Computed values

Task: estimate the r2SCAN + T-matrix and Boltzmann transport result for Cr on In's site in zinc-blende InP (F-43m) (neutral, 3 unpaired electrons, 1e20 defects/cm³) (remark: this method missed its lab check; leaves out scattering by the defect's spin or reorientation; rough, as its electronic state depends on the k-points).
Answer: κ_ph at T = 200 K 14.5 W m-1 K-1, κ_ph at T = 400 K 10.4 W m-1 K-1 and κ_ph at T = 600 K 8.11 W m-1 K-1